[r²SCAN+rVV10] Pb15TiO17 in Pmm2, orthorhombic: electrons per atom (filled shells, Pb 6s) = 1.7, band centre from the valence band top (filled shells, Pb 6s) = -6.42 eV, electrons per atom (filled shells, Pb 6p) = 1.2, band centre from the valence band top (filled shells, Pb 6p) = -3.07 eV, electrons per atom (filled shells, Ti 3d) = 2.0, band centre from the valence band top (filled shells, Ti 3d) = -3.60 eV
[r²SCAN+rVV10] cubic perovskite CsCaCl3: mean Bader charge (Cs) = 0.88 e, mean Bader charge (Ca) = 1.59 e, mean Bader charge (Cl) = -0.82 e
[r2SCAN] Li7PaSe6 in R3, rhombohedral: volume = 21.6 Å³/atom
[r²SCAN+rVV10] InSn2GeTe4 in P2/m, monoclinic: band centre from the Fermi level (filled shells, Te 5p) = -3.18 eV